[transition-state theory on rev-vdW-DF2//r2SCAN+rVV10 (no better than guessing on published processes)] uncovered Ru(0001) vs. NH2/NH-terminated amorphous Si3N4 (4.3 and 4.3 per nm² respectively), initial uptake of bis(2,4-dimethylpentadienyl)ruthenium after the inhibitor (dimethylamino)trimethylsilane (100 Pa; a layer with a one-molecule gap in each cell wherever it stays), precursor supplied at 10 Pa (remark: this method missed its lab check on sticking probabilities; first steps on ideal surfaces, not a film's selectivity; one patch of a glass that a learned potential made; the slab has a lower form; this approach missed its lab check on selectivity; uptake on Ru(0001) may be too high): log10 of the uptake rate on Ru(0001) over that on Si3N4 (150 °C) = 13.0, log10 of the uptake rate on Ru(0001) over that on Si3N4 (250 °C) = 10.3, log10 of the uptake rate on Ru(0001) over that on Si3N4 (350 °C) = 9.2